Calculations on Ca2InCl5 (space group Cmcm) with r²SCAN+rVV10 yield an a-axis hole mass mh,a of 0.75 m0 and a mh* along c of 22 m0.
With r²SCAN+rVV10, we obtain for K2NaSbCl6 (space group P21/c) a hole effective mass along [010] of 6.3 m0, a mh* (16° from c*) of 9.3 m0 and a valence-band hole effective mass at an angle of 16° to a of 26 m0.
Calculations on Tl2Ba4O6(CO3) (space group Cm) with r²SCAN yield a m* of holes at 17° from the c-axis of 2.1 m0, a hole effective mass at 17 degrees from the direction perpendicular to the bc plane of 2.2 m0 and a hole effective mass along [010] of 14 m0.
With r²SCAN, we obtain for RbNaSeO3 (space group P-3m1) an ab-plane hole mass of 40 m0 and a mh* along c of 1.7 m0.
Calculations on CuCoS2 (space group R-3m) with r²SCAN yield an ab-plane hole mass of 1.5 m0 and a mh* along c of 0.78 m0.
With r²SCAN+rVV10, we obtain for Rb2SrCaCl6 (space group P21/c) a valence-band hole effective mass at an angle of 5° to a of 12 m0, a mh* (5° from c*) of 14 m0 and a hole effective mass along [010] of 16 m0.
Calculations on Li2GaBS4 (space group I-4) with r²SCAN yield an ab-plane hole mass of 0.95 m0 and a mh* along c of 0.57 m0.
Calculations on KHSi2O5 (space group Pnma) with r²SCAN yield an a-axis hole mass mh,a of 11 m0, a hole effective mass along [010] of 19 m0 and a mh* along c of 27 m0.
With r²SCAN, we obtain for AlVO4 (space group P63mc) an ab-plane hole mass of 2.6 m0 and a mh* along c of 2.2 m0.
With r²SCAN, we obtain for Fr2KGdF6 (space group P-1) a hole effective mass mh* at 13° to the [11−1] axis of 19 m0, a hole effective mass mh* at 19° to the [1−10] axis of 19 m0 and a m* of holes at 16° from the c-axis of 19 m0.
With r²SCAN+U+rVV10, we obtain for CrCl2F (space group Immm) a hole effective mass along [010] of 1.8 m0, an a-axis hole mass mh,a of 3.0 m0 and a mh* along c of 3.8 m0.
With r²SCAN+rVV10, we obtain for C2H4O2N2 (space group P21/c) an effective mass of holes along c* of 1.6 m0, a hole effective mass along [010] of 3.5 m0 and an a-axis hole mass mh,a of 11 m0.
Calculations on K2GaI3 (space group Immm) with r²SCAN+rVV10 yield a hole effective mass along [010] of 0.36 m0 and an a-axis hole mass mh,a of 2.8 m0.
Calculations on AcP3N6 (space group Ibam) with r²SCAN yield a mh* along c of 0.56 m0, a hole effective mass along [010] of 1.5 m0 and an a-axis hole mass mh,a of 19 m0.
Calculations on LiGeCl3 (space group R3m) with r²SCAN+rVV10 yield an ab-plane hole mass of 3.6 m0 and a mh* along c of 7.8 m0.
Calculations on Cd(H2PO3)2·H2O (space group P-1) with r²SCAN+rVV10 yield a hole effective mass mh* at 22° to the [1−10] axis of 3.0 m0, a hole effective mass mh* at 18° to the [101] axis of 3.5 m0 and a hole effective mass mh* at 14° to the [110] axis of 12 m0.